Calculated properties

formula  case  functional  remark  ¹⁷O quadrupole coupling C_Q (eQV_zz/h) [MHz]
a-InGaZnO$_{4}$ at a low density of 5.24 g/cm³  O atom (bonded to 4 In at 2.11 to 2.37 Å), sample 8, generated by quenching, no defect introduced  LAK on r²SCAN geometries  such values missed their lab check; a learned potential made the glass  -1.11